First-principles data

low-density amorphous InGaZnO4 (5.53 g/cm³), Zn atom (bonded to 4 O at 1.89 to 2.31 Å), pristine, quenched model 4 by r2SCAN with semicore states (remark: such values missed their lab check; a learned potential made the glass) -> ⁶⁷Zn quadrupole coupling C_Q (eQV_zz/h) 38.5 MHz